Task: estimate the DFT (PBEsol) result for Ni8Pd3As4 (No. 225).
Answer: calculated band-gap energy 0.00 eV

Task: estimate the DFT (LDA) result for LaPd6Si4 (No. 187).
Answer: net spin moment 0.00 μB/atom